crystal & space group & case & theory & remark & result \\
\hline
NiCuTe(001) surface & No. 129 & thickness t = 17.3 Å & HSE06 & - & electronic DOS in a window of about ±0.2 eV centered on the Fermi energy 0.371 states/eV per atom \\
BaCaZn & - & (110) thin film, ca. 11 Å thick, outermost barium exchanged for europium & HISS & - & work function Φ 2.87 eV \\
NpIr2Si2 & P4/nmm & - & PET-OMat-S (machine-learned potential) & not the ground state & E$_{form}$ -0.76 eV/atom \\
MoGe2 & Pnma & - & TPSS & - & reflectivity at 589 nm 50.98 %; index of refraction at 589 nm 5.503; optical constant k at λ = 589 nm 1.617; index of refraction at 193 nm 1.691; optical constant k at λ = 193 nm 3.334 \\
Ca$_{2}$RhAl$_{3}$(10$\bar{1}$0) surface & No. 194 & thickness t = 9.6 Å & PBEsol & - & surface energy 1.01 J m-2 \\
Ti$_{3}$Te$_{4}$(110) surface & No. 12 & thickness t = 10.7 Å & r²SCAN+SOC & - & electronic DOS in a window of about ±0.2 eV centered on the Fermi energy 0.706 states/eV per atom \\
Co$_{3}$Zn(110) surface & No. 123 & thickness t = 8.9 Å & HSE06 & doubtful: it includes the strain energy of another functional's geometry & surface energy 1.43 J m-2 \\
YSc$_{2}$N$_{3}$ & No. 11 & - & HISS & - & calculated direct gap E$_{g}$,dir 1.518 eV; hole effective mass (harmonic mean over directions) 0.359 m_0 \\
CuGeO$_{3}$ & - & neutral vacancy on the Cu sublattice in a sheet, cell size N$_{atoms}$ = 30 & r²SCAN+rVV10 & not the ground state & total spin moment per cell 3 μ_B; maximum local spin moment 0.655 μ_B \\
eta2-AlCu & - & neutral vacancy on the Al sublattice (next to 6 Al and 6 Cu), cell size N$_{atoms}$ = 30 & PBEsol & - & electronic DOS in a window of about ±0.4 eV centered on the Fermi energy 0.235 states/eV per atom \\
Sr$_{2}$CrN$_{3}$(001) surface & No. 2 & thickness t = 12.1 Å & HSE06 & - & calculated E$_{gap}$ 2.27 eV \\
MgCrO$_{4}$ & No. 12 & - & PBE0 & - & calculated largest gap near E$_{F}$ 4.662 eV; calculated HOMO-LUMO gap 4.662 eV \\